Simulation summary

1. HF/MoSi₂(101̄1) (hexagonal phase, Si termination): optB88-vdW//rev-vdW-DF2 (remark: the same calculation in rev-vdW-DF2 missed its lab check) E_ads (negative if bound) -0.26 eV
2. ZrCp2Cl2 adsorbed on bare Cu(111), undissociated, 1.14 molecules/nm²: rev-vdW-DF2 (remark: the same calculation in r2SCAN+rVV10 missed its lab check) adsorption energy E_ads (negative = exothermic) -0.74 eV
3. NMe3 adsorbed on amorphous SiO2 with 4.1 OH per nm², undissociated, 0.69 molecules/nm²: r2SCAN+rVV10 (remark: this method missed its lab check; one small patch, and a learned potential made the glass; the surface is metastable, as it has a lower form; at best metastable, as a reacted form is lower in r2SCAN+rVV10) adsorption energy E_ads (negative = exothermic) -0.96 eV
4. HCl on hydroxylated wz-ZnO(101̄0) (3.0 terminal OH, 3.0 bridging OH, 3.0 H₂O per nm²), undissociated, 0.75 molecules/nm²: rev-vdW-DF2//r2SCAN+rVV10 (remark: not checked against measurements; at best metastable, as a reacted form is lower in r2SCAN+rVV10) adsorption energy E_ads (negative = exothermic) -0.45 eV
5. HBr adsorbed on Si(111), with one H on each top Si atom, coverage 0.87 per nm², intact: CCSD(T)-corrected RPA+rSE//r2SCAN+rVV10 (remark: not checked against measurements) adsorption energy E_ads (negative = exothermic) -0.13 eV
6. chd ligand (1,3-cyclohexadiene) bound to the Ni(111) surface, chd: 1,3-cyclohexadiene: rev-vdW-DF2 (remark: this method missed its lab check) E_ads (negative if bound) -1.80 eV, formation energy referenced to gas-phase CH₄ and H₂ 4.75 eV
7. aniline adsorbed on bare In0.5Ga0.5As(110), undissociated, 0.69 molecules/nm²: rev-vdW-DF2//r2SCAN+rVV10 (remark: the same calculation in r2SCAN+rVV10 missed its lab check; the alloy is an ordered stand-in) adsorption energy E_ads (negative = exothermic) -1.13 eV
8. NiI₂ adsorbed on the Al/Ni-terminated NiAl(110) surface: optB88-vdW//rev-vdW-DF2 (remark: the same calculation in rev-vdW-DF2 missed its lab check) E_ads (negative if bound) -3.52 eV, reaction energy of formation from solid nickel, gaseous HI and gaseous H₂ -2.79 eV
9. atomic Br adsorbed on Mo/N-terminated β-Mo2N(001): r2SCAN+rVV10//rev-vdW-DF2 (remark: the same calculation in rev-vdW-DF2 missed its lab check) E_ads (negative if bound) -4.15 eV, formation energy referenced to gas-phase HBr and H₂ -2.46 eV
10. SiH₂I₂ on hydroxylated bixbyite Y₂O₃(111) with 3.1 bridging OH per nm², undissociated, 0.52 molecules/nm²: HSE06-D3//r2SCAN+rVV10 (remark: not checked against measurements; at best metastable, as a reacted form is lower in r2SCAN+rVV10) adsorption energy E_ads (negative = exothermic) -2.29 eV
11. AlMe3 adsorbed on β-Si3N4(0001) with 6.0 NH2 and 6.0 NH per nm², undissociated, 0.67 molecules/nm²: ωB97M-V//r2SCAN+rVV10 (remark: not checked against measurements; counts from the monomer, though the vapour can be largely dimers) adsorption energy E_ads (negative = exothermic) -1.45 eV
12. atomic Cl adsorbed on Ge(111), with one H on each top Ge atom, coverage 0.80 per nm²: r2SCAN+rVV10 (remark: not checked against measurements; at best metastable, as a reacted form is lower in r2SCAN+rVV10; a bond of the surface opens) adsorption energy E_ads (negative = exothermic) -1.43 eV, adsorption energy relative to ½ Cl₂ -0.12 eV
13. cyclo-CH(SiCl₃)CHCHCHCH adsorbed on the Ni/Si-terminated NiSi(111) surface: rev-vdW-DF2 (remark: this method missed its lab check) E_ads (negative if bound) -1.94 eV, E_form using HCl, SiH₄, CH₄ and H₂ gases as references 1.50 eV
14. MeNHNH2 adsorbed on hydroxylated α-Al2O3(0001), with 15.3 bridging OH per nm², undissociated, 0.73 molecules/nm²: ωB97M-V//r2SCAN+rVV10 (remark: not checked against measurements) adsorption energy E_ads (negative = exothermic) -0.72 eV
15. Si(OEt)4 adsorbed on hydroxylated hexagonal La2O3(0001), with 10.0 OH per nm², undissociated, 0.83 molecules/nm²: rev-vdW-DF2//r2SCAN+rVV10 (remark: not checked against measurements; one of several forms of this termination; the surface is metastable, as it has a lower form) adsorption energy E_ads (negative = exothermic) -1.32 eV
16. dicobalt hexacarbonyl tert-butylacetylene adsorbed on bare bixbyite In2O3(111), undissociated, 0.56 molecules/nm²: RPBE-D3//r2SCAN+rVV10 (remark: not checked against measurements; at best metastable, as a reacted form is lower in r2SCAN+rVV10; a bond of the surface opens) adsorption energy E_ads (negative = exothermic) -0.68 eV
17. HCl adsorbed on Al-terminated θ-CuAl2(001) precovered with 9.6 Cl per nm², 1.46 nm² cell: RPBE//rev-vdW-DF2 (remark: the same calculation in rev-vdW-DF2 missed its lab check on clean surfaces; the surface itself rearranges; the layer has a lower arrangement that the search missed; may include a further rebuilding of the surface) E_ads (negative if bound) 0.07 eV
18. CF₄ on H-terminated Si₀.₅Ge₀.₅(100)-(2×1), with one H per dimer atom, undissociated, 0.82 molecules/nm²: rev-vdW-DF2//r2SCAN+rVV10 (remark: not checked against measurements; one random arrangement of the alloy) adsorption energy E_ads (negative = exothermic) -0.15 eV
19. adsorption structure of HCOOH on bare, non-hydroxylated β-Ga₂O₃(010), undissociated, 0.73 molecules/nm²: rev-vdW-DF2//r2SCAN+rVV10 (remark: the surface is metastable, as it has a lower form; at best metastable, as a reacted form is lower in r2SCAN+rVV10; a bond of the surface opens) adsorption energy E_ads (negative = exothermic) -1.87 eV
20. MeSH adsorbed on TiN(111), with a full layer of NH in the places of the next N, undissociated, 1.08 molecules/nm²: vdW-DF2 (remark: not checked against measurements; an idealized termination) adsorption energy E_ads (negative = exothermic) -0.29 eV
21. CH2CHCHCCH2 adsorbed on Mo(111): optB88-vdW//rev-vdW-DF2 (remark: the same calculation in rev-vdW-DF2 missed its lab check) E_ads (negative if bound) -3.50 eV, formation energy referenced to gas-phase CH₄ and H₂ 3.60 eV
22. ZnEt2 adsorbed on hydroxylated monoclinic HfO2(-111), with 2.3 terminal OH and 2.3 bridging OH per nm², undissociated, 0.76 molecules/nm²: RPBE-D3//r2SCAN+rVV10 (remark: not checked against measurements) adsorption energy E_ads (negative = exothermic) -0.89 eV
23. adsorbed C₂H₂ on Sc–Si-terminated ScSi(010) (lattice constants ordered c < a < b): optB88-vdW//rev-vdW-DF2 (remark: the same calculation in rev-vdW-DF2 missed its lab check; the program warned about an electronic state) E_ads (negative if bound) -2.05 eV, formation energy referenced to gas-phase CH₄ and H₂ 2.38 eV
24. N2O adsorbed on Ru(0001): rev-vdW-DF2 (remark: this method missed its lab check; some starts fell apart, so it may be short-lived) E_ads (negative if bound) -1.25 eV, formation energy E_f with respect to gaseous NH₃, H₂O and H₂ 3.14 eV